Simulation summary

Compound  System  Method  Remark  Result
antimony telluride  Sb primary knock-on atom (PKA), tetradymite-type (R-3m), 6-fold Te coordination of the PKA, 140 atoms, 0 K, r2SCAN+rVV10 lattice constants, PKA launched ~3° from the bond vector to one neighbour, 3° from the nearest PKA→neighbour bond vector, polar angle 54° from c, passing 0.1 Å from the Te atom 3.0 Å along its path, one run with E_PKA = 14.3 eV  r²SCAN  not checked against measurements  stored energy of the relaxed damage 3.24 eV
tungsten disulfide  W primary knock-on atom (PKA), 2H, 6-fold S-coordinated, 150 atoms at 0 K, r2SCAN+rVV10 cell, knock-on direction ~3° off [10-10], 65° off a bond direction, 1.4 Å miss distance to the W atom 2.8 Å downstream  r2SCAN molecular dynamics  not checked against measurements  stored energy of the relaxed damage for a recoil energy of 35.7 eV 10.08 eV; stored energy of the relaxed damage for a recoil energy of 106 eV 10.08 eV
disilicon dinitride oxide  O primary knock-on atom (PKA), sinoite, lattice axes ordered c < b < a, site with 2 bonds to Si, 200-atom cell, 0 K, primary knock-on directed roughly 3° off one of its bonds, towards the atom at its other end, 3° from the nearest bond direction, 84° from the c axis, line passing 0.1 Å from the Si atom 1.6 Å ahead, single MD trajectory, recoil energy 51.4 eV  RPBE on r2SCAN geometries  not checked against measurements  stored energy of the relaxed damage 19.83 eV